1. orthorhombic BaGa2O3S (010) (space group No. 44), terminated by Ba2S2 over 2 O, from the bulk band edges: r²SCAN valence band maximum below the vacuum level 5.68 eV
2. monoclinic NaBr·2H2O (space group No. 14), O_Br, optimal growth conditions for forming the defect: r²SCAN+rVV10 with HSE06 band edges (remark: further charges may be stable) E_f(q = +1, EF = E_VBM) 0.74 eV, E_f(q = 0, EF = E_VBM) 2.64 eV, E_f(q = -1, EF = E_VBM) 4.44 eV
3. monoclinic C16H12K2O6 (space group No. 14), F_O, Wyckoff position 4e at (0.08, 0.66, 0.32): r²SCAN+rVV10 with HSE06 band edges zero-phonon line (ZPL) for hole capture at q = 0 2.68 eV, relaxation energy E_rel (hole capture, initial charge 0) 0.55 eV, mean energy of the phonons coupled to hole capture by a centre of charge 0 121 meV, classical hole capture barrier (q = 0) 2.09 eV, PL peak position for radiative hole capture by the 0 charge state 2.14 eV, PL FWHM (300 K, hole capture, initial charge 0) 0.61 eV
4. perovskite YGaO3, Va_Y: r²SCAN with HSE06 band edges no. of unpaired electrons for defect charge +3 0.00, no. of unpaired electrons for defect charge +1 0.00, no. of unpaired electrons for defect charge -2 1, no. of unpaired electrons for defect charge -3 0.00
5. rhombohedral HfTi6Sn4 (0001) (space group No. 166), terminated by Sn over 3 Ti: r²SCAN surface energy σ 1.33 J/m^2
6. cubic GeTe (space group Fm-3m), (311) surface, ending in half a plane of Te over Ge: r²SCAN+rVV10 vertical relaxation of surface tellurium (negative towards the centre of the slab) 0.00 Å
7. La3AgSiSe7 (space group P63), Si vacancy: r²SCAN with HSE06 band edges double donor level (+2/+1) above Ev 0.75 eV, double donor level (+2/+1) below Ec 1.61 eV, donor level (+1/0) above Ev 0.79 eV, donor ionization energy (+1/0) 1.57 eV, transition level (0/-2) above Ev 1.11 eV, transition level (0/-2) below Ec 1.25 eV
8. BaTa6O16 (space group Amm2), Ba vacancy, in the growth that favours it most: r²SCAN with HSE06 band edges (remark: By its imaginary polar vibration the perfect crystal would distort at 0 K, and these numbers are for the undistorted form) defect formation energy E^f for a mid-gap Fermi level -0.29 eV
9. cubic indium sesquioxide, (Hf_In–Hf_In) defect complex: r²SCAN lowest total energy found for defects 5.08 Å apart minus that of the nearest pair in the +2 charge state -0.01 eV, lowest total energy found for defects 5.13 Å apart minus that of the nearest pair in the +2 charge state -0.02 eV
10. InGaZnO4 (space group P2/m), N on O's site, an ordered alloy: r²SCAN metastable triple donor level (+3/+2) above Ev 0.13 eV
11. tetragonal NdRuAsO (001) (space group No. 129), terminated by As over 2 Ru: r²SCAN electron work function 5.08 eV
12. monoclinic Sc6S5 (131) (space group No. 12), terminated by Sc6S5 over Sc6S5: r²SCAN electron work function 2.81 eV
13. hexagonal indium(III) formate (space group No. 173), O_i: r²SCAN+rVV10 with HSE06 band edges no. of unpaired electrons for defect charge +1 1, no. of unpaired electrons for defect charge 0 0.00, no. of unpaired electrons for defect charge -1 1, no. of unpaired electrons for defect charge -2 0.00
14. orthorhombic CsErCdTe3 (space group No. 63), Cd_Cs: HSE06 (remark: 4f levels left out) donor level (+1/0) above Ev 0.71 eV, donor ionization energy (+1/0) 1.48 eV, acceptor ionization energy (0/-1) 0.96 eV, acceptor level (0/-1) below Ec 1.23 eV
15. monoclinic NdSBr (10-1) (space group No. 14), terminated by Br over Nd: r²SCAN+rVV10 (remark: 4f levels left out) mean of the two principal surface stresses (tension positive) 0.4 N/m
16. delafossite YCuO2 (space group No. 166), Cl_O: HSE06 (remark: further charges may be stable) donor level (+1/0) above Ev 2.76 eV, donor ionization energy (+1/0) 1.15 eV, acceptor ionization energy (0/-1) 2.98 eV, acceptor level (0/-1) below Ec 0.94 eV